AlSb (F-43m), As on Sb's site, neutral, 1e20 defects/cm³ by PBEsol (partly with r²SCAN force constants) + T-matrix and Boltzmann transport (remark: the same calculation in r2SCAN missed its lab check) → mean phonon-defect scattering rate (0.5 THz) 0.016 ns⁻¹, mean phonon-defect scattering rate (1 THz) 0.37 ns⁻¹, mean phonon-defect scattering rate (1.5 THz) 5.9 ns⁻¹, mean phonon-defect scattering rate (2 THz) 34 ns⁻¹, mean phonon-defect scattering rate (3 THz) 62 ns⁻¹
zinc-blende Ge₀.₅Si₀.₅, zinc replacing silicon, ordered cell, defect charge -2, defect density 1e20 cm⁻³, scattering by free carriers not included by HSE06 (partly with r²SCAN force constants) + T-matrix and Boltzmann transport (remark: the same calculation in r2SCAN missed its lab check on dopants that give free carriers; the real, disordered material conducts heat much less well) → mean phonon-defect scattering rate (0.5 THz) 0.012 ns⁻¹, mean phonon-defect scattering rate (1 THz) 0.22 ns⁻¹, mean phonon-defect scattering rate (1.5 THz) 1.7 ns⁻¹, mean phonon-defect scattering rate (2 THz) 22 ns⁻¹, mean phonon-defect scattering rate (3 THz) 98 ns⁻¹, mean phonon-defect scattering rate (4 THz) 60 ns⁻¹